an AsGaInN(11-20) slab (R3m, no. 160) (d_slab = 5.7 Å) was studied in DFT (LDA), where its ionisation energy equals 5.14 eV.
Within DFT (PBEsol), a wurtzite AlP(10-10) slab (d_slab = 10.0 Å) is found to have an ionisation energy of 5.72 eV.
Within r²SCAN+rVV10, the (110) surface of α-Sn (Fd-3m) (7.0 Å film, hydrogen-capped) is found to have an ionisation energy of 4.84 eV.
Within RPBE+D3, the (001) surface of BeO (P42/mnm) (6.7 Å film) is found to have an ionisation energy of 6.46 eV.
Within HSE06@PBE, an O2SnSr(010) slab (P21/m, no. 11) (d_slab = 8.9 Å) is found to have an ionisation energy of 4.55 eV.
a F3In(11-20) slab (R-3c, no. 167) (d_slab = 5.4 Å) was studied in DFT (PBEsol), where its ionisation energy equals 9.67 eV.
Within DFT (r2SCAN), an O2Zr(100) slab (Pca21, no. 29) (d_slab = 7.8 Å) is found to have an ionisation energy of 7.65 eV.
an Al2O3(11-20) slab (R-3, no. 148) (d_slab = 7.2 Å) was studied in DFT (PBEsol), where its ionisation energy equals 7.28 eV.
Within DFT (PBEsol), an alpha-quartz GeO2(0001) slab (d_slab = 7.6 Å) is found to have an ionisation energy of 8.24 eV.
The (001) surface of baddeleyite-type NbNO (P21/c) (10.2 Å film) was studied in PBE0@PBE, where its ionisation energy equals 7.91 eV.
Within DFT (PBE), a BrO2PbSb(100) slab (I4mm, no. 107) (d_slab = 3.9 Å) is found to have an ionisation energy of 5.68 eV.
Within DFT (PBE), the (010) surface of Ta2O5 (Cmmm) (19.7 Å film) is found to have an ionisation energy of 5.60 eV.
a Na2S(010) slab (Pnma, no. 62) (d_slab = 8.6 Å) was studied in DFT (PBEsol), where its ionisation energy equals 3.99 eV.
a 2H-CuGaO2(10-10) slab (P63/mmc, no. 194) (d_slab = 5.1 Å) was studied in B3LYP+D4, where its ionisation energy equals 5.86 eV.
a CsF6Sb(11-20) slab (R-3, no. 148) (d_slab = 3.8 Å) was studied in r²SCAN+D3(BJ), where its ionisation energy equals 9.81 eV.
Within DFT (r2SCAN), an AsIn3PSb(010) slab (Cm, no. 8) (d_slab = 8.7 Å) is found to have an ionisation energy of 5.11 eV.
Within DFT (LDA), an ordered Mg0.2Cd0.6Hg0.2Te(100) slab (Imm2, no. 44) (d_slab = 9.4 Å) is found to have an ionisation energy of 5.44 eV.
an AlAs2B3P2(010) slab (Cm, no. 8) (d_slab = 6.8 Å) was studied in DFT (PBEsol), where its ionisation energy equals 5.19 eV.
Measurements on CdF2 (Fm-3m) find an ionisation energy of 11.7 eV (photoemission threshold, Ar-sputtered and annealed surface, UPS). Within DFT (PBEsol), a fluorite CdF2(111) slab (Fm-3m, no. 225) (d_slab = 12.7 Å) is found to have an ionisation energy of 8.30 eV.
Within hybrid DFT (HSE06), an ordered In0.5Ga0.5P(11-20) slab (P3m1, no. 156) (d_slab = 10.0 Å) is found to have an ionisation energy of 5.70 eV.
a 4H-Ge(0001) slab (P63/mmc, no. 194) (13.3 Å film with H-terminated surfaces) was studied in DFT (PBE), where its ionisation energy equals 4.41 eV.
A sheet of Sc2Te3 (R-3m, no. 166) (2L) was studied in r²SCAN+rVV10, where its ionisation energy equals 5.50 eV.
A sheet of WSSe (R3m) (1 layer) was studied in DFT (PBEsol) (remark: doubtful), where its ionisation energy equals 5.84 eV.
Within PBE+SOC, a GeTe(100) slab (Pnma, no. 62) (d_slab = 12.0 Å) is found to have an ionisation energy of 4.16 eV.